formula & system & functional & remark & result \\
\hline
OH* on Ir(100) & simulation cell of 1.19 nm² in the surface plane & r²SCAN+rVV10//rev-vdW-DF2 & - & adlayer formation energy per adsorbate at 0.8/nm², with gaseous H2O and H2 as reference states -0.50 eV; adlayer formation energy per adsorbate at 5.0/nm², with gaseous H2O and H2 as reference states -0.68 eV; adlayer formation energy per adsorbate at 6.7/nm², with gaseous H2O and H2 as reference states -0.69 eV; adlayer formation energy per adsorbate at 11.8/nm², with gaseous H2O and H2 as reference states -0.37 eV; adlayer formation energy per adsorbate at 13.4/nm², with gaseous H2O and H2 as reference states -0.30 eV; adlayer formation energy per adsorbate at 14.3/nm², with gaseous H2O and H2 as reference states -0.18 eV \\
the gas-phase abstraction Si(OCH3)4 + OH → Si(OCH2)(OCH3)3 + H2O & - & PW6B95-D3(BJ)//ωB97X-D3(BJ) & the same calculation in ωB97M-V missed its lab check on activation energies & H(TS) − H(separated reactants) at 298 K on the doublet (S = 1/2) surface -24.9 kJ mol⁻¹ \\